Computed values

With r2SCAN meta-GGA, we obtain for Au2 Mn1 Nb1 (P4/mmm, #123) a density of states within about 0.4 eV of the Fermi level of 0.575 states/eV per atom and a largest spin moment on one atom of 4.059 μB.